compound & case & method & remark & result \\
\hline
pristine Mo(110) slab & band of the skeletal bend at N bonded to two C and two Mo (mixed with the rock of CH3 bonded to N; symmetric Mo-N stretch of N bonded to two C and two Mo; one mode per cell) at the reacting site before the step NMe2* → NMe* + CH3* (earlier: NMe2 is adsorbed alone), in-plane cell area of 1.1 nm² & DFT-PBEsol & such values missed their lab check in r2SCAN+rVV10 & harmonic wavenumber 497 cm-1 \\
a shorted capacitor of tetragonal (P4mm) PbTiO3 (001) between Ru-ended RuAl(001) electrodes & 16 cation planes thick, ending in TiO2 below and PbO above, CsCl-type RuAl strained to fit the film, abrupt single-domain model & spin-polarized r²SCAN+rVV10 on geometries relaxed without spin & not checked against measurements; the electrode is strained by up to 8.0%; an energy is sensitive to spin & energy difference between the polarities (polarized up minus down) 0.16 J/m² \\
amorphous indium gallium zinc oxide with an atomic ratio of In:Ga:Zn = 2:3:1 & Ga atom (bonded to 4 O; 3.37 Å from the defect) at interstitial H (charge -1; as a hydroxyl; nearest metals Zn at 2.4 Å, Zn at 2.5 Å, In at 2.6 Å, Ga at 2.9 Å and Ga at 3.3 Å) & HSE06 on r²SCAN geometries & such values missed their lab check; a learned potential made the glass; metals trap two of the electrons, and in HSE06 such forms are almost never as stable as charge +1; includes a lasting rearrangement of the glass & quadrupole coupling C_Q of ⁷¹Ga 24.0 MHz \\
4H-SiC(000-1), with one H on each top C atom, after replacing 9.2 H per nm² by I & reaction H(surface) + 1/2 I2(g) → I(surface) + 1/2 H2(g), 0.98 nm² cell & r²SCAN+rVV10 & this method missed its lab check on metals; on the hexagonally stacked one of this polytype's two terraces; this coverage is unstable against its neighbours, or a lower structure was missed & mean reaction energy (from zero up to this coverage) 1.64 eV \\